Relaxed structures from a DFT study of Ruddlesden-Popper Sr5Ti4O13 with 2 Ba for Sr in 2 formula units; lowest arrangement found, stress-free

They can include metastable forms, forms that only their symmetry keeps from distorting, and reference structures, such as a clean host or a free molecule. Many lattices were held, and may come from another functional. Learned potentials proposed many of the starting structures, and made any amorphous part.

A crystal, started in the Ruddlesden–Popper n = 4 structure (BaSr4Ti4O13), loosely relaxed in PBEsol with the lattice free:
{"group": "Fmm2", "cell": {"a": 5.532, "b": 35.904, "c": 5.534}, "sites": [["Ba", "4a", 0, 0, 0.4961], ["O", "4a", 0, 0, 0.9919], ["O", "8c", 0, 0.1099, 0.9896], ["O", "8c", 0, 0.2187, 0.9906], ["O", "16e", 0.2497, 0.1639, 0.2414], ["O", "16e", 0.2498, 0.0567, 0.24], ["Sr", "8c", 0, 0.1089, 0.4979], ["Sr", "8c", 0, 0.2128, 0.4951], ["Ti", "8c", 0, 0.0561, 0.0006], ["Ti", "8c", 0, 0.165, 0.9972]]}

A crystal, started in the Ruddlesden–Popper n = 4 structure (BaSr4Ti4O13), loosely relaxed in PBEsol with the lattice free:
{"group": "Cmc2_1", "cell": {"a": 5.533, "b": 35.915, "c": 5.536}, "sites": [["Ba", "4a", 0, 0.1417, 0.5012], ["O", "4a", 0, 0.0313, 0.9968], ["O", "4a", 0, 0.1411, 0.9972], ["O", "4a", 0, 0.25, 0.9938], ["O", "4a", 0, 0.3589, 0.9952], ["O", "4a", 0, 0.4686, 0.9967], ["O", "8b", 0.2479, 0.3036, 0.247], ["O", "8b", 0.248, 0.3036, 0.7427], ["O", "8b", 0.248, 0.4143, 0.2491], ["O", "8b", 0.2487, 0.4143, 0.7459], ["Sr", "4a", 0, 0.0371, 0.5003], ["Sr", "4a", 0, 0.2503, 0.5058], ["Sr", "4a", 0, 0.3577, 0.5043], ["Sr", "4a", 0, 0.4627, 0.5005], ["Ti", "4a", 0, 0.085, 0.0021], ["Ti", "4a", 0, 0.1959, 0.0073], ["Ti", "4a", 0, 0.3041, 0.0078], ["Ti", "4a", 0, 0.415, 0.0023]]}

A crystal, started in the Ruddlesden–Popper n = 4 structure (BaSr4Ti4O13), loosely relaxed in PBEsol with the lattice free:
{"group": "Cm", "cell": {"a": 35.908, "b": 5.533, "c": 5.535, "beta": 90.01}, "sites": [["Ba", "2a", 0.0011, 0, 0.4988], ["Ba", "2a", 0.1106, 0, 0.4999], ["O", "2a", 0.0012, 0.5, 0.5057], ["O", "2a", 0.0012, 0, 0.004], ["O", "2a", 0.1109, 0.5, 0.5051], ["O", "2a", 0.1109, 0, 0.0031], ["O", "2a", 0.2208, 0.5, 0.5037], ["O", "2a", 0.2208, 0, 0.0035], ["O", "2a", 0.2834, 0, 0.5044], ["O", "2a", 0.2834, 0.5, 0.0053], ["O", "2a", 0.3922, 0, 0.5068], ["O", "2a", 0.3922, 0.5, 0.0055], ["O", "4b", 0.056, 0.2537, 0.7591], ["O", "4b", 0.0561, 0.254, 0.2513], ["O", "4b", 0.1664, 0.2519, 0.2514], ["O", "4b", 0.1664, 0.2512, 0.7545], ["O", "4b", 0.3382, 0.2504, 0.7537], ["O", "4b", 0.3383, 0.2498, 0.254], ["O", "4b", 0.4457, 0.2482, 0.254], ["O", "4b", 0.4459, 0.2483, 0.7574], ["Sr", "2a", 0.0014, 0.5, 0.9951], ["Sr", "2a", 0.1097, 0.5, 0.9973], ["Sr", "2a", 0.2149, 0.5, 0.0005], ["Sr", "2a", 0.2151, 0, 0.5006], ["Sr", "2a", 0.2894, 0.5, 0.4994], ["Sr", "2a", 0.2895, 0, 0.9998], ["Sr", "2a", 0.3931, 0.5, 0.4962], ["Sr", "2a", 0.3935, 0, 0.9961], ["Ti", "2a", 0.0563, 0, 0.9948], ["Ti", "2a", 0.0563, 0.5, 0.4939], ["Ti", "2a", 0.1672, 0, 0.9991], ["Ti", "2a", 0.1672, 0.5, 0.4989], ["Ti", "2a", 0.3372, 0.5, 0.9972], ["Ti", "2a", 0.3373, 0, 0.4973], ["Ti", "2a", 0.4461, 0.5, 0.9935], ["Ti", "2a", 0.4461, 0, 0.493]]}

A crystal, started in the Ruddlesden–Popper n = 4 structure (BaSr4Ti4O13), loosely relaxed in PBEsol with the lattice free:
{"group": "Pm", "cell": {"a": 5.535, "b": 5.533, "c": 18.17, "beta": 98.76}, "sites": [["Ba", "1a", 0.4982, 0, 0.0008], ["Ba", "1b", 0.8897, 0.5, 0.7819], ["O", "1a", 0.0037, 0, 0.0007], ["O", "1a", 0.1137, 0, 0.2186], ["O", "1a", 0.2228, 0, 0.4361], ["O", "1a", 0.7838, 0, 0.5614], ["O", "1a", 0.8941, 0, 0.7811], ["O", "1b", 0.283, 0.5, 0.5614], ["O", "1b", 0.3931, 0.5, 0.7811], ["O", "1b", 0.5048, 0.5, 0.0008], ["O", "1b", 0.6155, 0.5, 0.2186], ["O", "1b", 0.7214, 0.5, 0.4363], ["O", "2c", 0.089, 0.2485, 0.6702], ["O", "2c", 0.2, 0.25, 0.8907], ["O", "2c", 0.3088, 0.252, 0.1118], ["O", "2c", 0.4164, 0.2502, 0.3264], ["O", "2c", 0.5854, 0.2479, 0.6701], ["O", "2c", 0.7, 0.2498, 0.891], ["O", "2c", 0.8125, 0.2519, 0.1113], ["O", "2c", 0.9162, 0.2496, 0.3267], ["Sr", "1a", 0.286, 0, 0.5731], ["Sr", "1a", 0.3877, 0, 0.7828], ["Sr", "1a", 0.6037, 0, 0.2169], ["Sr", "1a", 0.7105, 0, 0.4242], ["Sr", "1b", 0.1033, 0.5, 0.2162], ["Sr", "1b", 0.2109, 0.5, 0.4241], ["Sr", "1b", 0.7861, 0.5, 0.5728], ["Sr", "1b", 0.9944, 0.5, 0.0009], ["Ti", "1a", 0.0479, 0, 0.1109], ["Ti", "1a", 0.1604, 0, 0.3286], ["Ti", "1a", 0.8321, 0, 0.6686], ["Ti", "1a", 0.9385, 0, 0.8904], ["Ti", "1b", 0.3323, 0.5, 0.6685], ["Ti", "1b", 0.4384, 0.5, 0.8904], ["Ti", "1b", 0.5474, 0.5, 0.1109], ["Ti", "1b", 0.6605, 0.5, 0.3285]]}

A crystal, started in the Ruddlesden–Popper n = 4 structure (BaSr4Ti4O13), relaxed in PBEsol with the lattice free:
{"group": "Cc", "cell": {"a": 35.93, "b": 5.531, "c": 5.534, "beta": 90.01}, "sites": [["Ba", "4a", 0.1434, 0.25, 0.0025], ["O", "4a", 0.0321, 0.2498, 0.4997], ["O", "4a", 0.0861, 0.4999, 0.7501], ["O", "4a", 0.0861, 0.0003, 0.7503], ["O", "4a", 0.1429, 0.2501, 0.4996], ["O", "4a", 0.1994, 0.0011, 0.2456], ["O", "4a", 0.1995, 0.4985, 0.7483], ["O", "4a", 0.2526, 0.2494, 0.4955], ["O", "4a", 0.3066, 0.4876, 0.2338], ["O", "4a", 0.3068, 0.0124, 0.7585], ["O", "4a", 0.3607, 0.2509, 0.4958], ["O", "4a", 0.4145, 0.0012, 0.247], ["O", "4a", 0.4147, 0.4981, 0.7502], ["O", "4a", 0.4694, 0.2493, 0.4974], ["Sr", "4a", 0.0377, 0.25, 0.0014], ["Sr", "4a", 0.2524, 0.2494, 0.0076], ["Sr", "4a", 0.3595, 0.2493, 0.0071], ["Sr", "4a", 0.4633, 0.2498, 0.003], ["Ti", "4a", 0.0855, 0.25, 0.5022], ["Ti", "4a", 0.1984, 0.25, 0.5085], ["Ti", "4a", 0.3066, 0.2508, 0.5105], ["Ti", "4a", 0.4155, 0.2501, 0.5055]]}

A crystal, started in the Ruddlesden–Popper n = 4 structure (BaSr4Ti4O13), relaxed in r2SCAN+rVV10 with the lattice free:
{"group": "Cm", "cell": {"a": 5.541, "b": 5.539, "c": 18.231, "beta": 98.73}, "sites": [["Ba", "2a", 0.1117, 0.5, 0.2161], ["O", "2a", 0.11, 0, 0.2167], ["O", "2a", 0.221, 0, 0.4385], ["O", "2a", 0.2829, 0.5, 0.5646], ["O", "2a", 0.3902, 0.5, 0.7818], ["O", "2a", 0.4974, 0.5, 0.9974], ["O", "4b", 0.088, 0.2497, 0.6741], ["O", "4b", 0.1939, 0.2498, 0.8895], ["O", "4b", 0.301, 0.2496, 0.1035], ["O", "4b", 0.4174, 0.2499, 0.3308], ["Sr", "2a", 0.0055, 0.5, 0.9977], ["Sr", "2a", 0.2166, 0.5, 0.428], ["Sr", "2a", 0.2914, 0, 0.5762], ["Sr", "2a", 0.3977, 0, 0.784], ["Ti", "2a", 0.0614, 0, 0.1056], ["Ti", "2a", 0.1692, 0, 0.3319], ["Ti", "2a", 0.341, 0.5, 0.6725], ["Ti", "2a", 0.4538, 0.5, 0.8897]]}

A crystal, started in the Ruddlesden–Popper n = 4 structure (BaSr4Ti4O13), relaxed in LDA with the lattice free:
{"group": "Aea2", "cell": {"a": 5.478, "b": 5.477, "c": 35.628}, "sites": [["Ba", "4a", 0, 0, 0.3933], ["O", "4a", 0, 0, 0.0026], ["O", "4a", 0, 0, 0.1107], ["O", "4a", 0, 0, 0.2196], ["O", "4a", 0, 0, 0.7819], ["O", "4a", 0, 0, 0.8929], ["O", "8b", 0.2336, 0.2664, 0.0567], ["O", "8b", 0.2476, 0.2476, 0.6646], ["O", "8b", 0.248, 0.248, 0.4495], ["O", "8b", 0.2499, 0.2502, 0.8361], ["Sr", "4a", 0, 0, 0.2876], ["Sr", "4a", 0, 0, 0.5024], ["Sr", "4a", 0, 0, 0.6097], ["Sr", "4a", 0, 0, 0.7134], ["Ti", "4a", 0, 0, 0.0566], ["Ti", "4a", 0, 0, 0.1655], ["Ti", "4a", 0, 0, 0.8355], ["Ti", "4a", 0, 0, 0.9485]]}
